Within optB88-vdW, LaNi4Ge (Cmmm, orthorhombic) is found to have a density of states within about 0.4 eV of the Fermi level of 0.646 states/eV per atom. Sc2GeSe4 (Fd-3m, cubic) was studied in r2SCAN meta-GGA (remark: without LO-TO splitting), where its top optical phonon equals 281 cm-1. Within DFT-LDA, CaCdSi (P4/nmm, tetragonal) is found to have a density of states within about 0.4 eV of the Fermi level of 0.263 states/eV per atom. ferrous sulfide (P4/nmm, tetragonal) (-2% [100] uniaxial strain) was studied in r2SCAN meta-GGA, where its computed band gap equals 0.00 eV. Experiment gives unstrained FeS (phase not stated) a band gap of 0.1 eV. InGa2Al2Sb5 (Imm2, orthorhombic) was studied in DFT (PBEsol), where its mean electron mass equals 0.03 m_e. Within HISS, MgPd5 (Cmmm, orthorhombic) is found to have a lowest optical phonon at the zone centre (negative if imaginary) of 111.1 cm⁻¹. Within r2SCAN meta-GGA, CsKIn2Pb2 (P4mm, tetragonal) (remark: doubtful) is found to have a density of states within about 0.2 eV of the Fermi level of 0.176 states/eV per atom. Zr6WPt (I4/mmm, tetragonal) (at the lattice parameters of Nb6WPt) was studied in r2SCAN+D3(BJ)+SOC, where its density of states within about 0.2 eV of the Fermi level equals 0.986 states/eV per atom.